Simulation summary

With HSE06, we obtain for Tl<sub>2</sub>PdCl<sub>6</sub> (Fm-3m) a calculated minimum direct band gap of 2.277 eV.
With r2SCAN+rVV10, we obtain for CaSr<sub>4</sub>S<sub>5</sub>(100) surface (I4/mmm) (8.4 Å film) a calculated minimum direct band gap of 2.646 eV.
Calculations on Na2HOBr (P21/m) with HISS+SOC yield a calculated minimum direct band gap of 5.327 eV and a harmonic mean of the directional hole effective masses of 0.933 m_e.
With vdW-DF2, we obtain for the (001) surface of Sc2InN3 (P4/nmm) (13.6 Å film) a calculated minimum direct band gap of 0.378 eV.
Calculations on a 2D sheet of Pt<sub>2</sub>Hf<sub>2</sub>S<sub>3</sub>Se<sub>5</sub> (Cm) (2 layers) with rVV10 yield a calculated minimum direct band gap of 0.509 eV.
With HSE06, we obtain for Pb<sub>4</sub>SSe<sub>3</sub>(010) surface (C2/m) (6.4 Å film) (remark: doubtful) a calculated minimum direct band gap of 0.860 eV.
Calculations on HgNaF<sub>3</sub> (R3c) with HSE06 (remark: doubtful: two programs disagree under PBEsol) yield a calculated minimum direct band gap of 3.317 eV.
With HSE06, we obtain for a slab cut parallel to the (100) plane of Ca<sub>4</sub>GeS<sub>5</sub> (about 9 Å thick (on the ordered crystal's own axes), with Cd for the outermost Ca) a calculated minimum direct band gap of 2.787 eV.
With HSE06, we obtain for InAgGeO<sub>4</sub>(100) surface (I-4) (8.1 Å film) a calculated minimum direct band gap of 2.403 eV.
Calculations on Zn<sub>3</sub>Hg<sub>2</sub>Se<sub>3</sub>Te<sub>2</sub>(11-20) surface (R3m) (4.2 Å film) with HSE12 yield a calculated minimum direct band gap of 2.859 eV.
Calculations on YLiS<sub>2</sub>(110) surface (I4<sub>1</sub>/amd) (9.5 Å film) with HISS yield a calculated minimum direct band gap of 3.099 eV.
Calculations on the (010) facet of roterbärite (BiPdCuSe<sub>3</sub>) (11.9 Å film) with HISS yield a calculated minimum direct band gap of 1.170 eV.
Calculations on ZnNaKO<sub>2</sub>(001) surface (C2/c) (8.9 Å film) with PBEsol yield a calculated minimum direct band gap of 1.715 eV.
Calculations on a slab cut parallel to the (001) plane of VLuO<sub>4</sub> (about 8 Å thick (on the ordered crystal's own axes), with S for the outermost O) with HSE06 yield a calculated minimum direct band gap of 1.975 eV.
Calculations on Ca2CdI6 (P-31m) with HSE06+D3 yield a calculated minimum direct band gap of 3.595 eV.
With HSE06, we obtain for Ba<sub>2</sub>SbSnP(010) surface (P2<sub>1</sub>/m) (9.2 Å film) a calculated minimum direct band gap of 1.433 eV.